Simulation summary

[r²SCAN+rVV10] Cu₄NiTiSe₄ [I4̄, No. 82]: calculated band gap = 0.63 eV
[HSEsol] Cs3Sb2I6Cl3 [P-3m1]: calculated band gap = 2.02 eV